## wurtzite ZnS with Ca on 41.7% of the cation sites, stress-free, one quasi-random Zn28Ca20S48 cell
PBEsol results
remark: not checked against measurements
lattice constant a: 4.145 angstrom
cell parameter c: 6.101 angstrom